DFT results

LDA run on polar orthorhombic (Pca21) ZrO2 with La on 6.25% of the cation sites and Ta on 6.25% of the cation sites, (001) film at 0% biaxial strain, one quasi-random Zr28La2Ta2O64 cell, single domain, axis 1 the long one and 3 along the polarization as counted from fluorite (remark: not checked against measurements) finished: elastic constant C44 = 82 GPa, elastic constant C55 = 84 GPa, elastic constant C66 = 120 GPa
LDA run on polar orthorhombic (Pca21) Hf0.5Zr0.5O2 with Mg on 6.25% of the cation sites and compensating vacancies on 3.12% of the O sites, (001) film at 0% biaxial strain, one quasi-random Hf15Zr15Mg2O62 cell, single domain, axis 1 the long one and 3 along the polarization as counted from fluorite (remark: not checked against measurements) finished: elastic constant C44 = 70 GPa, elastic constant C55 = 78 GPa, elastic constant C66 = 103 GPa
LDA run on Hf₀.₅Zr₀.₅O₂, polar orthorhombic Pca21 structure, O sublattice 3.12% vacant with no charge compensation, ε_biax = 0%, (001) film, one Hf₁₆Zr₁₆O₆₂ SQS, monodomain, axes: 1 long, 3 along P (P = 0 in fluorite) (remark: not checked against measurements) finished: elastic constant C44 = 91 GPa, elastic constant C55 = 98 GPa, elastic constant C66 = 137 GPa
HSE06 run on polar orthorhombic (Pca21) Hf0.5Zr0.5O2 with La on 3.12% of the cation sites, Al on 3.12% of the cation sites and compensating vacancies on 1.56% of the O sites, stress-free, one quasi-random Hf15Zr15LaAlO63 cell, single domain, axis 1 the long one and 3 along the polarization as counted from fluorite (remark: not checked against measurements) finished: elastic constant C44 = 91 GPa, elastic constant C55 = 82 GPa, elastic constant C66 = 115 GPa
r²SCAN run on polar o-ZrO₂ with 3.12% of the cations replaced by Mg and 1.56% of the O sites left vacant as compensation, ε_biax = -3%, (001) film, one Zr₃₁MgO₆₃ SQS, monodomain, axes: 1 long, 3 along P (P = 0 in fluorite) (remark: not checked against measurements) finished: elastic constant C44 = 84 GPa, elastic constant C55 = 93 GPa, elastic constant C66 = 137 GPa
LDA run on polar o-HfO₂ with 6.25% of the cations replaced by Gd and 1.56% of the O sites left vacant as compensation, ε_biax = 0%, (001) film, one Hf₃₀Gd₂O₆₃ SQS, monodomain, axes: 1 long, 3 along P (P = 0 in fluorite) (remark: not checked against measurements) finished: elastic constant C44 = 90 GPa, elastic constant C55 = 88 GPa, elastic constant C66 = 126 GPa
PBEsol run on polar orthorhombic (Pca21) HfO2 with La on 3.12% of the cation sites, Sc on 3.12% of the cation sites and compensating vacancies on 1.56% of the O sites, stress-free, one quasi-random Hf30LaScO63 cell, single domain, axis 1 the long one and 3 along the polarization as counted from fluorite (remark: not checked against measurements) finished: elastic constant C44 = 87 GPa, elastic constant C55 = 84 GPa, elastic constant C66 = 119 GPa
r²SCAN run on polar o-ZrO₂ with 6.25% of the cations replaced by In and 1.56% of the O sites left vacant as compensation, ε_biax = +2%, (001) film, one Zr₃₀In₂O₆₃ SQS, monodomain, axes: 1 long, 3 along P (P = 0 in fluorite) (remark: not checked against measurements) finished: elastic constant C44 = 74 GPa, elastic constant C55 = 53 GPa, elastic constant C66 = 83 GPa
r²SCAN run on polar o-Hf₀.₅Zr₀.₅O₂ with 9.38% of the cations replaced by Mg and 4.69% of the O sites left vacant as compensation, fully relaxed, one Zr₁₅Hf₁₄Mg₃O₆₁ special quasirandom structure (SQS), single-domain, x_1 along the long axis and x_3 along P, with P referenced to fluorite (remark: not checked against measurements) finished: elastic constant C44 = 65 GPa, elastic constant C55 = 59 GPa, elastic constant C66 = 86 GPa
r2SCAN+rVV10 run on polar o-phase HfO₂ (Pca2_1) doped with La on 6.25% of cation sites, with 1.56% of the O sites vacant for charge compensation and a further 3.12% vacant uncompensated, fully relaxed, one Hf₃₀La₂O₆₁ special quasirandom structure (SQS), single-domain, x_1 along the long axis and x_3 along P, with P referenced to fluorite (remark: not checked against measurements) finished: elastic constant C44 = 91 GPa, elastic constant C55 = 85 GPa, elastic constant C66 = 117 GPa
r²SCAN run on orthorhombic Pca2_1 Hf₀.₅Zr₀.₅O₂ with Al and Sc on 3.12% and 3.12% of the cation sites and compensating V_O on 1.56% of the O sites, fully relaxed, one Hf₁₅Zr₁₅AlScO₆₃ special quasirandom structure (SQS), single-domain, x_1 along the long axis and x_3 along P, with P referenced to fluorite (remark: not checked against measurements) finished: elastic constant C44 = 82 GPa, elastic constant C55 = 71 GPa, elastic constant C66 = 112 GPa
LDA run on polar o-Hf₀.₅Zr₀.₅O₂ with 6.25% of the cations replaced by Sr and 3.12% of the O sites left vacant as compensation, ε_biax = 0%, (111) film, one Hf₁₅Zr₁₅Sr₂O₆₂ SQS, monodomain, axes: 1 long, 3 along P (P = 0 in fluorite) (remark: not checked against measurements) finished: elastic constant C44 = 85 GPa, elastic constant C55 = 80 GPa, elastic constant C66 = 108 GPa
r2SCAN+rVV10 run on Pca2₁ HfO₂, film orientation (011), biaxial strain +1%, domain state: single, tensor axes: 1 = long axis, 3 = P direction from the fluorite reference (remark: not checked against measurements) finished: elastic constant C44 = 98 GPa, elastic constant C55 = 92 GPa, elastic constant C66 = 136 GPa
r²SCAN run on polar orthorhombic (Pca21) HfO2 with La on 6.25% of the cation sites and Ta on 6.25% of the cation sites, (001) film at +2% biaxial strain, one quasi-random Hf28La2Ta2O64 cell, single domain, axis 1 the long one and 3 along the polarization as counted from fluorite (remark: not checked against measurements) finished: elastic constant C44 = 81 GPa, elastic constant C55 = 41 GPa, elastic constant C66 = 89 GPa
r2SCAN+rVV10 run on polar orthorhombic ZrO₂ (space group Pca2_1) with 3.12% of the cations replaced by Sc and 3.12% by Ta, fully relaxed, one Zr₃₀ScTaO₆₄ special quasirandom structure (SQS), single-domain, x_1 along the long axis and x_3 along P, with P referenced to fluorite (remark: not checked against measurements) finished: elastic constant C44 = 88 GPa, elastic constant C55 = 89 GPa, elastic constant C66 = 126 GPa
PBEsol run on Ti-alloyed polar Pca2₁ Hf₀.₅Zr₀.₅O₂ with Ti on 12.5% of cation sites, ε_biax = 0%, (001) film, one Hf₁₄Zr₁₄Ti₄O₆₄ SQS, monodomain, axes: 1 long, 3 along P (P = 0 in fluorite) (remark: not checked against measurements) finished: elastic constant C44 = 80 GPa, elastic constant C55 = 74 GPa, elastic constant C66 = 117 GPa
PBEsol run on polar o-Hf₀.₅Zr₀.₅O₂ with 6.25% of the cations replaced by Dy and 1.56% of the O sites left vacant as compensation, fully relaxed, one Hf₁₅Zr₁₅Dy₂O₆₃ special quasirandom structure (SQS), single-domain, x_1 along the long axis and x_3 along P, with P referenced to fluorite (remark: not checked against measurements) finished: elastic constant C44 = 81 GPa, elastic constant C55 = 77 GPa, elastic constant C66 = 112 GPa
r2SCAN+rVV10 run on orthorhombic Pca2_1 HfO₂ with Al and Ce on 12.5% and 6.25% of the cation sites and compensating V_O on 3.12% of the O sites, fully relaxed, one Hf₂₆Al₄Ce₂O₆₂ special quasirandom structure (SQS), single-domain, x_1 along the long axis and x_3 along P, with P referenced to fluorite (remark: not checked against measurements) finished: elastic constant C44 = 79 GPa, elastic constant C55 = 44 GPa, elastic constant C66 = 90 GPa
r²SCAN run on polar orthorhombic (Pca21) HfO2 with Y on 12.5% of the cation sites and compensating vacancies on 3.12% of the O sites, with the dopants filling adjacent cation planes in turn, normal to the polar phase's c axis, stress-free, Hf28Y4O62 cell, single domain, axis 1 the long one and 3 along the polarization as counted from fluorite (remark: not checked against measurements; a more distorted form of the stress-free polar phase is lower) finished: elastic constant C44 = 84 GPa, elastic constant C55 = 78 GPa, elastic constant C66 = 108 GPa
r²SCAN run on Ti-alloyed polar Pca2₁ Hf₀.₅Zr₀.₅O₂ with Ti on 3.12% of cation sites, fully relaxed, one Zr₁₆Hf₁₅TiO₆₄ special quasirandom structure (SQS), single-domain, x_1 along the long axis and x_3 along P, with P referenced to fluorite (remark: not checked against measurements) finished: elastic constant C44 = 89 GPa, elastic constant C55 = 82 GPa, elastic constant C66 = 125 GPa
PBEsol run on polar o-HfO₂ with 6.25% of the cations replaced by Ba and 3.12% of the O sites left vacant as compensation, ε_biax = +2%, (001) film, one Hf₃₀Ba₂O₆₂ SQS, monodomain, axes: 1 long, 3 along P (P = 0 in fluorite) (remark: not checked against measurements) finished: elastic constant C44 = 76 GPa, elastic constant C55 = 53 GPa, elastic constant C66 = 77 GPa
r²SCAN run on Pca2₁ Hf₀.₅Zr₀.₅O₂, ε_biax = -3%, (111) film, one Hf₁₆Zr₁₆O₆₄ SQS, monodomain, axes: 1 long, 3 along P (P = 0 in fluorite) (remark: not checked against measurements) finished: elastic constant C44 = 95 GPa, elastic constant C55 = 101 GPa, elastic constant C66 = 142 GPa
PBEsol run on polar o-ZrO₂ with 3.12% of the cations replaced by Ba and 1.56% of the O sites left vacant as compensation, ε_biax = 0%, (001) film, one Zr₃₁BaO₆₃ SQS, monodomain, axes: 1 long, 3 along P (P = 0 in fluorite) (remark: not checked against measurements) finished: elastic constant C44 = 79 GPa, elastic constant C55 = 78 GPa, elastic constant C66 = 107 GPa
r2SCAN+rVV10 run on ZrO₂, polar orthorhombic Pca21 structure, O sublattice 3.12% vacant with no charge compensation, epitaxial (001) film, +2% in-plane biaxial strain, Zr₃₂O₆₂ supercell, single domain, 1 = long axis, 3 = direction of P with fluorite as reference (remark: not checked against measurements) finished: elastic constant C44 = 82 GPa, elastic constant C55 = 75 GPa, elastic constant C66 = 105 GPa